Calculated properties

With PET-MAD-S 1.6 (machine-learned potential), we obtain for rhombohedral CaCu3 [R-3m] a single-crystal elastic constant C44 of 18.13 GPa, an isotropic Poisson ratio (VRH) of 0.290, a v_L (polycrystal) of 4.471 km s⁻¹, a v_t (polycrystal) of 2.430 km s⁻¹ and a Debye temperature from elastic constants of 308.4 K.
With WC, we obtain for CuAu3Li16 [I4/m] a DOS within ~0.4 eV of E_F of 0.357 states/eV per atom.
With r²SCAN, we obtain for Y_Ca in tetragonal CaBiO2I [I4mm] (1 in 5) a cell parameter a of 4.038 Å, a c of 13.40 Å, an average nearest-neighbor distance at the 4-coordinate dopant site of 2.229 Å and a per-atom volume change ΔV/V_0 of 1.360 %.
Calculations on a sheet of Ag2WSe4 [I-42m] (2 layers) with r²SCAN yield an EA of 4.11 eV.
Calculations on the (010) monoclinic Cs2PbSbH surface [P2_1/m] (7.0 Å film) with HISS yield an EA of 1.99 eV.
Calculations on Hg_Au in monoclinic CsAuNH3 [C2/c] (1 in 8) with r²SCAN50 yield a calculated energy gap between occupied and unoccupied states of 0.000 eV.
Calculations on monoclinic Hf3TiCrN4 [Cm] with GGA-PBEsol yield a total magnetic moment per atom of 0.03 μ_B/atom.
With r²SCAN+rVV10+SOC, we obtain for In substituting for Al in Rh5Al [Cmmm] (1 in 6) (remark: doubtful: it includes the strain energy of another functional's geometry) a substitution energy E_sub of 1.27 eV.
Calculations on orthorhombic ZrTiVN4 [Cmc2_1] with GGA-PBEsol yield an enthalpy of formation of -1.45 eV/atom.
With r²SCAN+SOC, we obtain for CaRhBi2 [P4/nmm] a DOS within ~0.4 eV of E_F of 0.633 states/eV per atom.
With HSE, we obtain for an ultrathin sheet of In6Ga2TeSe7 (remark: doubtful) an EA of 4.00 eV.
With HSE, we obtain for Va_O⁰ (site 2 of 3) in monoclinic Li5NbO5 [C2/c] (44-atom cell) an average displacement of first-nearest-neighbor atoms away from the defect site of 0.096 Å and a maximum atomic displacement in the host lattice of 0.166 Å.